Computed values

With r²SCAN, we obtain for Y2Sc3 (I4/mmm) a L* (CIELAB colour) of 76, a color coordinate a* of 0.00, a b* value of 7 and a CIELAB chroma C* of 7.
Calculations on rhombohedral Mo7Ti (R-3m, no. 166) with r²SCAN yield a L* (CIELAB colour) of 82, a color coordinate a* of 1, a b* value of 2 and a CIELAB chroma C* of 2.
With r²SCAN, we obtain for monoclinic Zn3Pt2Ca2 (C2/m, no. 12) a L* (CIELAB colour) of 82, a color coordinate a* of 1, a b* value of 15 and a CIELAB chroma C* of 15.
Calculations on tetragonal Zn5AuPd4 (P4/mmm, no. 123) with r²SCAN yield a L* (CIELAB colour) of 82, a color coordinate a* of 4, a b* value of 12 and a CIELAB chroma C* of 13.
Calculations on PdAu2 (I4/mmm) with r²SCAN yield a L* (CIELAB colour) of 81, a color coordinate a* of 1, a b* value of 4 and a CIELAB chroma C* of 4.
With r²SCAN, we obtain for tetragonal RuNb2B2 (P4/mbm, no. 127) a L* (CIELAB colour) of 78, a color coordinate a* of 4, a b* value of 3 and a CIELAB chroma C* of 5.
With r²SCAN, we obtain for Cu8Si (I4/mmm) a L* (CIELAB colour) of 86, a color coordinate a* of 5, a b* value of 14 and a CIELAB chroma C* of 15.
With r²SCAN, we obtain for orthorhombic AlIrY (Pnma, no. 62) a L* (CIELAB colour) of 75, a color coordinate a* of 4, a b* value of -6 and a CIELAB chroma C* of 7.
Calculations on rhombohedral ZnRh4Ti3 (R-3m, no. 166) with r²SCAN yield a L* (CIELAB colour) of 75, a color coordinate a* of 0.00, a b* value of -4 and a CIELAB chroma C* of 4.
Calculations on AuCu3-type YTl3 (Pm-3m) with r²SCAN yield a L* (CIELAB colour) of 88, a color coordinate a* of -1, a b* value of 6 and a CIELAB chroma C* of 6.
With r²SCAN, we obtain for tetragonal Pb2MgLi (P4/mmm, no. 123) a L* (CIELAB colour) of 96, a color coordinate a* of -5, a b* value of 16 and a CIELAB chroma C* of 17.
With r²SCAN, we obtain for orthorhombic Zn3Ni4Ti (Pmma, no. 51) a L* (CIELAB colour) of 80, a color coordinate a* of -2, a b* value of 1 and a CIELAB chroma C* of 2.